r²SCAN on HSE06 geometries run on alpha-quartz GeO2 (space group P3121), Hf on Ge's site next to P on Ge's site, charge 0, spin 1/2, about C1 symmetry, nucleus: O with 2 Ge at 1.73 to 1.79 Å, 1.79 Å from the atom with the most spin, the higher in isotropic coupling's size of 2 such (remark: this charge is never the stable one) finished: electric quadrupole interaction constant eQV_zz/h of O-17 = -7.68 MHz, net spin within the atom's Voronoi cell = 0.079 electrons
r²SCAN on HSE06 geometries run on monoclinic zirconium dioxide (space group P2₁/c), niobium–germanium defect pair (Nb_Zr–Ge_Zr), charge -2, spin 1/2, about C1 symmetry, nucleus: O with 1 Ge at 2.02 Å, 1 Zr at 2.05 Å and 1 Nb at 2.06 Å, 2.06 Å from the atom with the most spin finished: electric quadrupole interaction constant eQV_zz/h of O-17 = 2.13 MHz, net spin within the atom's Voronoi cell = 0.034 electrons
r²SCAN on HSE06 geometries run on zircon-type hafnium orthosilicate, silicon–lanthanum defect pair (Si_Hf–La_Hf), charge -2, spin 1/2, about C1 symmetry, nucleus: O with 1 Si at 1.63 Å and 1 Hf at 2.09 Å, 2.2 Å from the atom with the most spin (remark: the sign means little, as η is near 1) finished: electric quadrupole interaction constant eQV_zz/h of O-17 = 2.99 MHz
r²SCAN on HSE06 geometries run on bixbyite indium(III) oxide, fluorine–zirconium defect pair (Fᵢ–Zr_In), charge +1, spin 1/2, on the In site with 6 O at a mean 2.19 Å, about C1 symmetry, nucleus: O with 2 In at 2.13 to 2.33 Å, 1 Zr at 2.14 Å and 1 F at 2.23 Å, with the most spin (remark: a lower, rearranged state exists) finished: electric quadrupole interaction constant eQV_zz/h of O-17 = -11.3 MHz, net spin within the atom's Voronoi cell = 0.759 electrons
r²SCAN on HSE06 geometries run on carbon (space group Fd3̄m), oxygen–aluminum defect pair (O_C–Al_C), charge 0, spin 1/2, about Cs symmetry, nucleus: O with 2 C at 1.45 Å and 1 Al at 1.71 Å, part of the defect, 2.09 Å from the atom with the most spin finished: electric quadrupole interaction constant eQV_zz/h of O-17 = -11.0 MHz, net spin within the atom's Voronoi cell = 0.088 electrons
r²SCAN on HSE06 geometries run on ordered Hf₀.₅Zr₀.₅O₂ (space group Pc), yttrium–nitrogen defect pair (Y_Zr–N_O), polar orthorhombic phase, Hf and Zr in alternate (001) planes, charge +3, spin 1/2, on the O site with 1 Hf and 2 Zr at a mean 2.11 Å, about C1 symmetry, nucleus: O with 1 N at 1.35 Å, 1 Zr at 2.24 Å, 1 Hf at 2.30 Å and 1 Y at 2.45 Å, 1.35 Å from the atom with the most spin finished: electric quadrupole interaction constant eQV_zz/h of O-17 = -12.1 MHz, net spin within the atom's Voronoi cell = 0.132 electrons
r²SCAN on HSE06 geometries run on magnesia, substitutional sulfur impurity at the oxygen site (S_O), charge +3, spin 1/2, about C1 symmetry, nucleus: O with 6 Mg at 2.08 to 2.17 Å, 3.35 Å from the atom with the most spin (remark: this charge is never the stable one; the sign means little, as η is near 1) finished: electric quadrupole interaction constant eQV_zz/h of O-17 = 0.87 MHz
r²SCAN on HSE06 geometries run on monoclinic hafnia, sulfur–barium defect pair (S_O–Ba_Hf), charge -1, spin 1/2, on the O site with 3 Hf at a mean 2.08 Å, about C1 symmetry, nucleus: O with 4 Hf at 2.14 to 2.29 Å, 2.89 Å from the atom with the most spin (remark: this charge is never the stable one) finished: electric quadrupole interaction constant eQV_zz/h of O-17 = -1.08 MHz, net spin within the atom's Voronoi cell = 0.013 electrons
r²SCAN on HSE06 geometries run on sapphire (aluminum oxide), substitutional platinum impurity at the aluminum site (Pt_Al), charge -1, spin 1, about C3 symmetry, nucleus: O with 3 Al at 1.79 to 1.92 Å and 1 Pt at 2.09 Å, 2.09 Å from the atom with the most spin, mean of 3 alike finished: electric quadrupole interaction constant eQV_zz/h of O-17 = 2.33 MHz, net spin within the atom's Voronoi cell = 0.101 electrons
r²SCAN on HSE06 geometries run on cubic yttria, substitutional nickel impurity at the yttrium site (Ni_Y), charge 0, spin 1/2, on the Y site with 6 O at a mean 2.28 Å, about Ci symmetry, nucleus: O with 1 Ni at 2.00 Å and 3 Y at 2.34 to 2.35 Å, 2.0 Å from the atom with the most spin, mean of 2 alike finished: electric quadrupole interaction constant eQV_zz/h of O-17 = -5.98 MHz, net spin within the atom's Voronoi cell = -0.043 electrons